Computed values

LDA predicts that a 2D sheet of 1T-HfSe2 [P-3m1] (3 layers) has a cleavage energy of 0.25 J m-2.

r2SCAN+rVV10 gives a 2D sheet of GeBi2Se4 [R3m] (1 layer) a cleavage energy of 0.34 J m-2.

PBE+D3(BJ) gives a 2D sheet of WSSe [Pm] (2 layers) a cleavage energy of 0.59 J m-2.

PBE+D3(BJ) gives a 2D sheet of Bi5SbTe9 [Cm] (2 layers) a cleavage energy of 0.45 J m-2.

PBE+D3(BJ) gives a 2D sheet of hexagonal GaTe (3 layers) a cleavage energy of 0.32 J m-2.

PBE+D3(BJ) predicts that a 2D sheet of In3GaSe4 [Pm] (2 layers) has a cleavage energy of 0.31 J m-2.

PET-OMat-S+D3(BJ) (machine-learned potential) gives a 2D sheet of Sb2SeTe2 [R3m] (1 layer) a cleavage energy of 0.40 J m-2.

PBE+D3(BJ) gives a 2D sheet of VPtSSe3 [Pm] (1 layer) a cleavage energy of 0.59 J m-2.